Computed values

- iridium monosilicide [Pnma, No. 62], isostructural with MnP, axes chosen so that b < a < c, pulled parallel to [001], only the axial stress nonzero: r2SCAN bond distance r_Ir–Si (bond with the largest elongation, ε_tensile = 12.5%) 2.660 Å, bond distance r_Ir–Si (bond with the largest elongation, ε_tensile = 15%) 2.709 Å, bond distance r_Ir–Si (bond with the largest elongation, ε_tensile = 17.5%) 2.791 Å, bond distance r_Ir–Si (bond with the largest elongation, ε_tensile = 18.8%) 2.816 Å, bond distance r_Ir–Si (bond with the largest elongation, ε_tensile = 20%) 2.738 Å
- amorphous indium-gallium oxide (1:5 In:Ga), Ga atom (bonded to 5 O at 1.87 to 2.04 Å), non-defective cell, melt-quench realization 8: r2SCAN with semicore states (remark: such values missed their lab check; a learned potential made the glass) ⁷¹Ga quadrupolar coupling constant C_Q 9.9 MHz
- GaN, layered hexagonal, buckling suppressed by constraint, Lu dopant on 33.3% of cation sites, epitaxially strained to the (0001) plane of the wurtzite phase at +1% biaxial strain, single Ga32Lu16N48 SQS: LDA (remark: not checked against measurements) unit-cell edge length a 3.360 Å, unit-cell edge c 4.846 Å
- cubic scandium oxide [Ia-3, No. 206], zirconium-on-scandium substitution, charge +1, on the Sc site with 6 O at 2.08 to 2.16 Å, atom: O with 1 Zr at 2.08 Å and 3 Sc at 2.12 to 2.20 Å, 2.1 Å from the defect: PBEsol ΔSCF on r2SCAN geometries (remark: such values missed their lab check) O 1s BE shift vs. pristine crystal 0.58 eV
- Al at the coincidence interface of W(001) with TiN(001), one solute atom per 0.80 nm², matched at 8:9 surface cells, rotated by 45°, TiN strained by -0.2% and -0.2%: PBEsol (remark: the same calculation in r2SCAN missed its lab check; an idealized interface, with no sites tried inside the TiN) Rice-Wang change in work of separation per solute atom, solute on the W fracture surface (negative if embrittling) -1.25 eV
- amorphous In-Ga-Zn oxide (In:Ga:Zn = 1:2:1), O atom (bonded to 2 In and 1 Ga at 1.80 to 2.25 Å), defect-free, quenched sample 7: LAK on r2SCAN geometries (remark: such values missed their lab check; a learned potential made the glass) ¹⁷O quadrupolar coupling constant C_Q 5.71 MHz
- Ge-O bond breaking by HF(aq) in GeO2 modeled as a Ge(OGeH3)2(OH)-OGeH3 cluster, 1 M etchant, 3 more waters treated explicitly, associative channel: r2SCAN-D4/SMD//B3LYP-D4 (remark: this method missed its lab check) G_rel of the reactant complex (RC) at 25 °C, with the infinitely separated reactants set to zero 6.5 kJ mol⁻¹, relative Gibbs energy of TS1 (Ge-F formation, 25 °C, separated reactants taken as zero) 34.9 kJ mol⁻¹, ΔG of the first intermediate (adduct) vs. separated reactants at 25 °C 9.2 kJ mol⁻¹, Gibbs free energy of the second transition state (H transfer) relative to the separated reactants at 25 °C 14.9 kJ mol⁻¹, ΔG of the second intermediate vs. separated reactants (adduct, 25 °C) 3.2 kJ mol⁻¹, Gibbs energy of the third reaction intermediate (adduct) minus the summed Gibbs energies of the individual reactants at 25 °C 7.5 kJ mol⁻¹
- HfO2 on In2O3 (both amorphous), O atom (bonded to 3 In at 2.03 to 2.16 Å; 3.0 Å from the defect's centre; 4.2 Å into the amorphous In2O3 from the interface) at an O vacancy (charge 0; 1.3 Å into the amorphous In2O3 from the interface) in a stack: HSE06 ΔSCF (remark: atoms' shifts narrowly missed their lab check; one small model of the interface) O 1s XPS peak shift toward higher binding energy from the average position inside the amorphous In2O3 before the defect is introduced -0.84 eV
- amorphous mixed oxide of indium, gallium and zinc in the atomic proportions 10:1:1, In atom (neighbours O at 2.09, 2.09, 2.12, 2.18, 2.32 and 2.35 Å; nearest metal Ga at 3.03 Å; 2.92 Å from the defect) at interstitial H (charge +1; as a hydroxyl; nearest metals In at 2.8 Å, In at 2.9 Å, In at 2.9 Å, In at 3.0 Å and In at 3.0 Å): r2SCAN (remark: not checked against measurements; a learned potential made the glass; includes a lasting rearrangement of the glass; without the cell's charged background, about 0.2 eV higher per unit of positive charge; with the core hole its sign may differ) initial-state In 1s core-level binding energy shift relative to the In average in the defect-free film -0.28 eV, defect-induced initial-state shift in the In 1s binding energy of the same atom -0.26 eV
- monoclinic ZrO2 [P21/c], Y on Zr's site next to a vacancy of O, charge +1, on the O site with 3 Zr at 2.05 to 2.16 Å: r2SCAN (remark: such values missed their lab check) defect-induced change in the 1s binding energy of one oxygen atom 4.6 Å from the center of the defect (initial-state model, relative to the perfect crystal) 0.41 eV, defect-induced change in the 1s binding energy of one oxygen atom 5.2 Å from the center of the defect (initial-state model, relative to the perfect crystal) 0.60 eV
- wurtzite AlN [P63mc], Ga on Al's site next to Zn on Al's site, charge +1, spin 1, about Cs symmetry, nucleus: N with 2 Al at 1.90 Å, 1 Ga at 1.98 Å and 1 Zn at 2.11 Å, 3.25 Å from the atom with the most spin: PBEsol on HSE06 geometries isotropic ¹⁴N hfcc 5.33 MHz, ¹⁴N anisotropic hyperfine constant b (A∥ = a + 2b) 8.44 MHz, ¹⁴N NQCC 3.11 MHz, net spin within the atom's Voronoi cell 0.400 electrons
- hydroxylated anatase TiO2(001) with 4.7×10¹⁴ cm⁻² terminal OH groups, reaction OH* + AcOH → OAc* + H2O (surface group's replacement), 1.28 nm² supercell: RPBE//r2SCAN+rVV10 (remark: not checked against measurements; a higher saddle may lie on the way; the saddle covers only a later part of the step) activation barrier relative to the adsorbed state 0.71 eV, ETS − E(separated reactants) 0.41 eV, overall kinetic barrier for reaction and desorption (largest cumulative climb between any state and a later one) 0.84 eV
- interstitial O near the polar-face SiO2/4H-SiC interfaces, model 3, SiO2/4H-SiC(0001) Si-face interface 1, 2.8 Å into the amorphous SiO2, neighbours 2 Si at q = 0 and 2 Si at q = -2: HSE06 (remark: one site in one model; the defect moves or rebonds away from this site; this method missed its lab check) effective U for charge state -1 0.62 eV
- hafnium oxide [Pca2_1, No. 29], defect pair of the hydrogen interstitial and a carbon-on-oxygen substitution, charge +1, at a 3-fold site of O, C1 symmetry, local vibrational mode: the highest of 4, mainly a stretch of C-H: HSE06 at r2SCAN's lattice harmonic frequency 3084 cm-1
- aqueous W-O scission with H2PO4⁻ as the etching species (WO2(OH)-OWO2OH cluster for WO3), 3 additional explicit waters, etchant concentration 1 mol/L, via initial coordination of the entering group to the metal: ωB97M-V/SMD//B3LYP-D4 (remark: this method missed its lab check; includes the metal's uptake of water; the metal may hold too few waters; forms with a further bridge, which can be much lower, were left out) electronic energy change from the isolated reactants to the product complex -129.3 kJ mol⁻¹
- Si3H8* → SiH3SiH2SiH2* + H* on Mo3Si(110), Si-terminated, 3.7 PF3 nm⁻² precoverage, supercell area of 1.35 nm²: r2SCAN+rVV10//rev-vdW-DF2 (remark: not checked against measurements; the layer rearranges into a higher form than its reference, and a lower one may exist) ΔrE for separately adsorbed species -0.23 eV